substitutional Ru on the Ti site in amorphous Ti42C17N41, sample mean, one value per site | PBEsol on r²SCAN geometries (remark: not checked against measurements; a learned potential made the glass; sites were chosen for an easy hop of the host's atom) | binding energy to a neighbouring Ti vacancy (positive if they attract): 0.17 eV | barrier to hop into a neighbouring Ti vacancy: 1.44 eV | activation energy of the vacancy hop relative to Ti's own (barrier difference less binding): -0.11 eV
substitutional V on the Ti site in amorphous Ti42C17N41, sample mean, one value per site | r²SCAN (remark: not checked against measurements; a learned potential made the glass; sites were chosen for an easy hop of the host's atom) | binding energy to a neighbouring Ti vacancy (positive if they attract): 0.08 eV | barrier to hop into a neighbouring Ti vacancy: 1.53 eV | activation energy of the vacancy hop relative to Ti's own (barrier difference less binding): 0.05 eV
substitutional In on the Ti site in amorphous TiN, sample mean, one value per site | r²SCAN (remark: not checked against measurements; a learned potential made the glass; sites were chosen for an easy hop of the host's atom) | binding energy to a neighbouring Ti vacancy (positive if they attract): 0.17 eV
substitutional Ru on the Ti site in amorphous Ti35Al15N50, sample mean, one value per site | r²SCAN (remark: not checked against measurements; a learned potential made the glass; some hops don't start from their lowest state; only 2 sites gave a value; sites were chosen for an easy hop of the host's atom) | binding energy to a neighbouring Ti vacancy (positive if they attract): -0.01 eV | activation energy of the vacancy hop relative to Ti's own (barrier difference less binding): 0.19 eV
substitutional W on the Ti site in amorphous TiN, sample mean, one value per site | PBEsol on r²SCAN geometries (remark: not checked against measurements; a learned potential made the glass; sites were chosen for an easy hop of the host's atom) | binding energy to a neighbouring Ti vacancy (positive if they attract): -0.05 eV
substitutional Mo on the Ti site in amorphous Ti42Si8N50, sample mean, one value per site | r²SCAN (remark: not checked against measurements; a learned potential made the glass; sites were chosen for an easy hop of the host's atom) | binding energy to a neighbouring Ti vacancy (positive if they attract): 0.11 eV | barrier to hop into a neighbouring Ti vacancy: 1.61 eV
substitutional Ag on the Ti site in amorphous Ti35Al15N50, sample mean, one value per site | RPBE on r²SCAN geometries (remark: not checked against measurements; a learned potential made the glass; only 1 site gave a value; sites were chosen for an easy hop of the host's atom) | binding energy to a neighbouring Ti vacancy (positive if they attract): 0.44 eV | barrier to hop into a neighbouring Ti vacancy: 0.68 eV
Si on Ti's site in amorphous Ti38B25N37, mean over sites | RPBE on r²SCAN geometries (remark: not checked against measurements; a learned potential made the glass; some hops don't start from their lowest state; sites were chosen for an easy hop of the host's atom) | binding energy to a neighbouring Ti vacancy (positive if they attract): 0.34 eV | barrier to hop into a neighbouring Ti vacancy: 0.94 eV | activation energy of the vacancy hop relative to Ti's own (barrier difference less binding): -0.56 eV
substitutional Hf on the Ti site in amorphous TiN, sample mean, one value per site | PBEsol on r²SCAN geometries (remark: not checked against measurements; a learned potential made the glass; sites were chosen for an easy hop of the host's atom) | binding energy to a neighbouring Ti vacancy (positive if they attract): 0.15 eV | barrier to hop into a neighbouring Ti vacancy: 1.79 eV | activation energy of the vacancy hop relative to Ti's own (barrier difference less binding): 0.25 eV
substitutional Ag on the Ti site in amorphous Ti42C17N41, sample mean, one value per site | r²SCAN (remark: not checked against measurements; a learned potential made the glass; some hops differ from the host atom's; only 2 sites gave a value; sites were chosen for an easy hop of the host's atom) | binding energy to a neighbouring Ti vacancy (positive if they attract): 0.83 eV
substitutional Mo on the Ti site in amorphous Ti42C17N41, sample mean, one value per site | RPBE on r²SCAN geometries (remark: not checked against measurements; a learned potential made the glass; sites were chosen for an easy hop of the host's atom) | binding energy to a neighbouring Ti vacancy (positive if they attract): 0.03 eV | barrier to hop into a neighbouring Ti vacancy: 1.81 eV | activation energy of the vacancy hop relative to Ti's own (barrier difference less binding): 0.46 eV
Ir on Ti's site in amorphous Ti38B25N37, mean over sites | r²SCAN (remark: not checked against measurements; a learned potential made the glass; some hops differ from the host atom's; sites were chosen for an easy hop of the host's atom) | binding energy to a neighbouring Ti vacancy (positive if they attract): -0.13 eV | activation energy of the vacancy hop relative to Ti's own (barrier difference less binding): 0.86 eV